Simulation summary

compound & system & method & remark & E$_{th}$ (thermochemical, 0 K) [eV] \\
\hline
Cl-atom loss on electron ionization of gaseous AlCl(NCO) (products: Al(NCO)⁺ + Cl + 2 e⁻) & - & r2SCAN-D4//ωB97X-D3(BJ) & not checked against measurements & 12.24 \\
loss of Cl⁻ from WF$_5$Cl on gas-phase electron attachment to leave neutral WF$_5$ & - & B2GP-PLYP-D3(BJ)//ωB97X-D3(BJ) & not checked against measurements & -0.19 \\
electron-impact cracking of AlCl2(NH2) gas to AlCl2⁺ + NH2 + 2e⁻ & - & CCSD(T)//ωB97X-D3(BJ) & not checked against measurements & 12.43 \\
F-atom loss on electron ionization of gaseous SiH$_3$F (products: SiH$_3$⁺ + F + 2 e⁻) & - & CCSD(T)//ωB97X-D3(BJ) & not checked against measurements & 14.54 \\
the gas-phase ion-pair formation e⁻ + MeCN → CN⁻ + CH3⁺ + e⁻ & parent molecule: acetonitrile & ωB97M-V//ωB97X-D3(BJ) & not checked against measurements & 11.09 \\
the gas-phase dissociative electron attachment e⁻ + RhI → Rh⁻ + I & - & PBE0-D3(BJ)//ωB97X-D3(BJ) & not checked against measurements; includes a large, rough spin-orbit shift; an atom's spin-orbit lowering may be too small & 1.75 \\
electron-impact fragmentation of GeH$_3$(SiH$_3$) gas into the anion GeH$_3$⁻ and the cation SiH$_3$⁺ & - & ωB97M-V//ωB97X-D3(BJ) & not checked against measurements & 9.45 \\
the gas-phase dissociative electron attachment e⁻ + AlMe2I → AlMeI + CH3⁻ & - & CCSD(T)//ωB97X-D3(BJ) & not checked against measurements & 3.43 \\
gas-phase dissociative electron attachment e⁻ + GeF4(py) → GeF3(py)⁻ (as loosely held pieces) + F & py: pyridine & B2GP-PLYP-D3(BJ)//ωB97X-D3(BJ) & not checked against measurements & 1.89 \\
the gas-phase dissociative electron attachment e⁻ + Al(CF3)2 → Al(CF3) + CF3⁻ & - & r2SCAN-D4//ωB97X-D3(BJ) & not checked against measurements & 0.25 \\
gas-phase dissociative ionization e⁻ + BEtCl2 → BEtCl + Cl⁺ + 2 e⁻ & - & ωB97M-V//ωB97X-D3(BJ) & not checked against measurements & 18.30 \\
gas-phase reaction e + GeCl$_2$(CO) → GeCl(CO) + Cl⁺ + 2e & - & ωB97M-V//ωB97X-D3(BJ) & not checked against measurements & 16.84 \\
the gas-phase dissociative ionization e⁻ + HfF2(OH) → HfF(OH) + F⁺ + 2 e⁻ & - & r2SCAN-D4//ωB97X-D3(BJ) & not checked against measurements & 24.48 \\
e + Al(O$_2$CH)$_3$ → O$_2$CH + Al(O$_2$CH)$_2$+ + 2e (dissociative ionization, gas phase) & - & B2GP-PLYP-D3(BJ)//ωB97X-D3(BJ) & not checked against measurements & 12.19 \\
the gas-phase dissociative electron attachment e⁻ + (CF3)2CHOH → CF3CHOH⁻ (rearranged) + CF3 & parent molecule: hexafluoroisopropanol & PBE0-D3(BJ)//ωB97X-D3(BJ) & not checked against measurements & 1.28 \\
gas-phase dissociative ionization e⁻ + Ge(O)Me2 → Ge(O)Me⁺ + CH3 + 2 e⁻ & - & B2GP-PLYP-D3(BJ)//ωB97X-D3(BJ) & not checked against measurements & 10.75 \\
loss of O⁻ from POF on gas-phase electron attachment to leave neutral PF & - & ωB97M-V//ωB97X-D3(BJ) & not checked against measurements & 5.68 \\
gas-phase dissociative electron attachment e⁻ + La(OMe)2 → La(OMe)⁻ + OCH3 & - & B2GP-PLYP-D3(BJ)//ωB97X-D3(BJ) & not checked against measurements; spin-contaminated & 4.34 \\
O-atom loss on electron ionization of gaseous MoO$_2$Cl(OH) (products: MoOCl(OH)⁺ + O + 2 e⁻) & - & r2SCAN-D4//ωB97X-D3(BJ) & not checked against measurements & 15.02 \\
F-atom loss on electron ionization of gaseous HfF$_2$ (products: HfF⁺ + F + 2 e⁻) & - & B2GP-PLYP-D3(BJ)//ωB97X-D3(BJ) & not checked against measurements; the spin-orbit correction may lower a closed shell slightly too much & 13.90 \\
gas-phase dissociative electron attachment e⁻ + BMe(NH3) → B(NH3) + CH3⁻ & - & CCSD(T)//ωB97X-D3(BJ) & not checked against measurements & 3.62 \\
the gas-phase dissociative ionization e⁻ + CHF2CHF2 → CHF2CF2⁺ + H + 2 e⁻ & parent molecule: 1,1,2,2-tetrafluoroethane & ωB97M-V//ωB97X-D3(BJ) & - & 13.16 \\
gas-phase ion-pair formation e⁻ + InMe2I → InMe2⁺ + I⁻ + e⁻ & - & PBE0-D3(BJ)//ωB97X-D3(BJ) & not checked against measurements & 6.03 \\
gas-phase ion-pair process e⁻ + Ge(SiH$_3$)$_2$ → Ge(SiH$_3$)⁺ + SiH$_3$⁻ + e⁻ & - & r2SCAN-D4//ωB97X-D3(BJ) & not checked against measurements & 8.80 \\
gas-phase reaction e + HNSi → SiN + H⁺ + 2e & parent molecule: iminosilylene & ωB97M-V//ωB97X-D3(BJ) & not checked against measurements & 18.93 \\
gas-phase dissociative electron attachment e⁻ + MoCl5(NHMe2) → MoCl5⁻ + HNMe2 & - & B2GP-PLYP-D3(BJ)//ωB97X-D3(BJ) & not checked against measurements & -2.71 \\
gas-phase dissociative electron attachment e⁻ + GaH2(OMe) → GaH2⁻ + OCH3 & - & CCSD(T)//ωB97X-D3(BJ) & not checked against measurements & 2.94 \\
gas-phase dissociative electron attachment e⁻ + TaCl4(dmp) → TaCl3(dmp) + Cl⁻ & dmp: 3-dimethylaminopropyl & B2GP-PLYP-D3(BJ)//ωB97X-D3(BJ) & not checked against measurements & 0.43 \\
the gas-phase dissociative ionization e⁻ + GaH3(PH3) → GaH2(PH3)⁺ + H + 2 e⁻ & - & PBE0-D3(BJ)//ωB97X-D3(BJ) & not checked against measurements & 9.23 \\
e + Si$_3$H$_8$ → SiH$_3$ + Si$_2$H$_5$+ + 2e (dissociative ionization, gas phase) & - & B2GP-PLYP-D3(BJ)//ωB97X-D3(BJ) & not checked against measurements & 10.71 \\
the gas-phase dissociative electron attachment e⁻ + ZnMe(NC4H8) → Zn(NC4H8)⁻ + CH3 & ligand: pyrrolidino & PBE0-D3(BJ)//ωB97X-D3(BJ) & not checked against measurements & 1.78 \\
the gas-phase dissociative electron attachment e⁻ + SiHMeCl → SiHCl⁻ + CH3 & - & r2SCAN-D4//ωB97X-D3(BJ) & not checked against measurements & 1.22 \\